DFT results

β-trisilicon tetranitride, Si_N, N site in a shell of 3 Si, mean radius 1.73 Å, charge states +1 and 0 with net moments of 0 μB and 1 μB respectively; r²SCAN (remark: one charge is never the lowest (negative U); such barriers missed their lab check, and real ones can be far lower); classical electron trapping barrier from configuration-coordinate potential energy curves, defect charge +1 before capture: 0.30 eV; Marcus-theory energy barrier to electron capture, initial charge +1: 0.10 eV
a-In–Ga–Zn–O with cation ratio In:Ga:Zn = 5:1:3, Zn atom (bonded to 5 O; 3.06 Å from the defect) at interstitial H (charge -1; as H on metal; nearest metals In at 1.9 Å, In at 2.1 Å, Ga at 2.2 Å, Zn at 3.0 Å and Zn at 3.1 Å); r²SCAN (remark: not checked against measurements; a learned potential made the glass; usually not the lowest form at this charge; without the cell's charged background, about 0.2 eV higher per unit of positive charge; with the core hole its sign may differ); initial-state Zn 1s core-level shift (CLS) from the mean Zn binding energy in the defect-free film: 0.02 eV; initial-state Zn 1s core-level binding energy shift relative to the same atom in the defect-free structure: 0.21 eV